reaction Mo(PhEt)* + O* → Mo* + cyclo[C(CH2CH3)CHCH(O)CHCHCH]* on Mo(111), PhEt: ethylbenzene / RPBE//rev-vdW-DF2 (remark: this method puts whole depositions too far uphill) / ΔE of reaction with adsorbates at infinite separation 2.02 eV
N2H4* + Cl* → NH2NH* + HCl* on Ru(0001) / RPBE//rev-vdW-DF2 (remark: not checked against measurements) / ΔE of reaction with adsorbates at infinite separation 1.17 eV